compound & symmetry & functional & 450 nm reflectance [%] & 550 nm reflectance [%] & 633 nm reflectance [%] & 650 nm reflectance [%] \\
\hline
V$_2$WMn & F$\bar{4}$3m & r2SCAN & 58 & 64 & 63 & 62 \\
Ir$_3$In$_2$S$_2$ & R$\bar{3}$m & r2SCAN & 39 & 49 & 51 & 51 \\
Ni4 Si1 Sm1 & Cmmm & r2SCAN & 53 & 60 & 63 & 64 \\
Y$_6$Pd$_5$Pt & Cmmm & r2SCAN & 34 & 47 & 59 & 60 \\
ScZrIrPt & F$\bar{4}$3m & r2SCAN & 26 & 37 & 66 & 69 \\
Ti3FeCu2Al3 & P-62m & r2SCAN & 53 & 52 & 60 & 60 \\
HfTiCSe & P-6m2 & r2SCAN & 30 & 41 & 48 & 49 \\
SrMgAu$_5$ & I$\bar{4}$m2 & r2SCAN & 54 & 70 & 69 & 68 \\